DFT results

| compound | space group | system | functional | remark | isotropic HFCC for lanthanum-139 [MHz] | lanthanum-139 axial hyperfine parameter b (with A∥ = a + 2b) [MHz] |
|---|---|---|---|---|---|---|
| hexagonal lanthana | No. 164 | V_O–Al_La complex, charge -1, spin 1/2, on the O site with 4 La at a mean 2.39 Å, about Cs symmetry, nucleus: La with 6 O at 2.35 to 2.86 Å, 3.83 Å from the atom with the most spin | r2SCAN on HSE06 geometries | hardly checked against measurements for such a metal; the orbital term is left out, and may be large; the isotropic part lacks core polarization | 133 | 5.53 |